Simulation summary

RPBE predicts that adsorbed GeH4 on bare Ti(0001) (coverage 0.84 per nm², reacted: split into GeH (on Ti) and 3 × H (on Ti), 3 Ge-H bonds opened) (remark: the slab's magnetism is unchecked) has a shortest bond from adsorbate Ge to surface Ti of 2.60 Å.